[PBEsol] Ti4S2Te5Se, 2D sheet (remark: doubtful: it includes the strain energy of another functional's geometry): enthalpy of mixing from the two-dimensional end members Ti2SSe3 and Ti2STe3 of the same structure type = -1.412 meV atom⁻¹